Computed values

- TaNbWSe4S2 (Cm): PBE+D3(BJ) mixing enthalpy with respect to Cm TaNbWS6 and Cm TaNbWSe6 -1.686 meV per atom